Calculated properties

| crystal | system | functional | remark | initial-state In 1s binding-energy shift (relative to its element's mean in the defect-free film) [eV] | initial-state In 1s binding-energy shift (relative to the same atom without the defect) [eV] |
|---|---|---|---|---|---|
| amorphous InGaZnO4 | In atom (bonded to 6 O; 3.60 Å from the defect) at an O vacancy holding two H (charge +2; as one H on metal and a hydroxyl; the missing O was bonded to 2 Ga and 1 Zn; nearest metals Ga at 1.8 Å, Ga at 1.9 Å, Zn at 2.5 Å, Zn at 3.9 Å and Ga at 3.9 Å) | r²SCAN | not checked against measurements; a learned potential made the glass; without the cell's charged background, about 0.2 eV higher per unit of positive charge; with the core hole its sign may differ | -0.42 | -0.10 |